crystal	symmetry	functional	remark	magnetization M [μ_B/atom]
Li4MgGe	P-3m1	DFT (r2SCAN)	the magnetic order is undecided	0.05
FeMn₃S₆	R3̄	DFT (r2SCAN)	-	0.70
Sr₃SbBO₃	P6₃/mmc	DFT (r2SCAN)	-	0.00
HgLiAsO₄	I4̄	DFT (r2SCAN)	-	0.00
ZnMo₆Si	Pm3̄	DFT (r2SCAN)	-	0.00
AsS₂	P2₁	r²SCAN+rVV10	-	0.00
MnC₄N₄H₂₀Te₂	P1̄	r²SCAN+rVV10	-	0.00
LiGe₂N₃	Cmc2₁	DFT (r2SCAN)	-	0.00
Ca3AsP2	P-62m	DFT (r2SCAN)	-	0.00
OsRu	P6̄m2	DFT (r2SCAN)	-	0.00
SrSHI	P2₁/m	r²SCAN+rVV10	-	0.00
AuMoTi₂	P4/mmm	DFT (r2SCAN)	-	0.00
Fe15Pd	Pm-3m	DFT (r2SCAN)	-	2.54
Ga₈Cu₃Mg₃	Immm	DFT (r2SCAN)	-	0.00
GaAl7O12	R-3	DFT (r2SCAN)	-	0.00
AlCdCuTe₃	I4̄2d	DFT (r2SCAN)	-	0.00
TiMg₄N₄	P1̄	DFT (r2SCAN)	-	0.00
Sr₃(AsO₄)₂ (strontium arsenate)	R3̄m	DFT (r2SCAN)	-	0.00
RhGeO₂	R3̄m	DFT (r2SCAN)	-	0.00
Cs₃Bi (cesium bismuthide)	Fm3̄m	DFT (r2SCAN)	-	0.00
Au₂Sc	I4/mmm	DFT (r2SCAN)	-	0.00
WMgSrBaO₆	F4̄3m	r²SCAN+U	-	0.00
Na2HgTe2	Ibam	r²SCAN+rVV10	-	0.00
Fe3Rh4Ge	P4/mmm	DFT (r2SCAN)	the magnetic order is undecided	0.49